* LiCsSO (space group No. 156): HSE06@PBE calculated band gap 2.02 eV
* antimony (Sb), sheet: PBE+D3(BJ) calculated band gap 0.00 eV